Calculated properties

compound & symmetry & system & theory & remark & b(⁹¹Zr) (axial hf coupling, A∥ = a + 2b) [MHz] \\
\hline
monoclinic ZrO2 & P21/c & Al on Zr's site next to interstitial H, charge +1, spin 1/2, about C1 symmetry, nucleus: Zr with 7 O at 2.02 to 2.33 Å, 2.14 Å from the atom with the most spin & PBEsol on HSE06 geometries & a lower, rearranged state exists; the isotropic part lacks core polarization & 0.16 \\